{"compound": "alpha-aluminum(III) oxide", "space_group": "R-3c, rhombohedral", "system": "defect pair of N substituting for O and Mg substituting for Al, charge 0, spin 1, about C1 symmetry, nucleus: Al with 5 O at 1.84 to 1.97 Å and 1 N at 1.91 Å, 1.91 Å from the atom with the most spin", "method": "r2SCAN on HSE06 geometries", "remark": "the isotropic part lacks core polarization", "a_iso(²⁷Al) [MHz]": -22.4, "²⁷Al dipolar hyperfine coupling b (A_∥ = a_iso + 2b) [MHz]": 1.08}
{"compound": "aluminium nitride", "system": "defect pair of a vacancy on the N sublattice and Si substituting for Al, charge -3, spin 1/2, about Cs symmetry, nucleus: Al with 3 N at 1.91 to 1.93 Å and 1 Si at 2.35 Å, 2.35 Å from the atom with the most spin", "method": "PBEsol on HSE06 geometries", "remark": "the isotropic part lacks core polarization", "a_iso(²⁷Al) [MHz]": -17.4, "²⁷Al dipolar hyperfine coupling b (A_∥ = a_iso + 2b) [MHz]": 1.36}